rev-vdW-DF2 gives the reaction Hf(HN(CH3)2)(NH)* → Hf(NH)* + HN(CH3)2* on Hf/N-terminated HfN(100) (remark: the program warned about an electronic state) a TS Hf···N distance (bond cleavage) of 2.72 Å, an imaginary frequency of the transition state (magnitude, rigid slab) of 112 cm⁻¹, a net adsorbate charge at the transition state from Bader analysis of -0.11 e and a ZPE difference between transition state and initial state of -0.03 eV.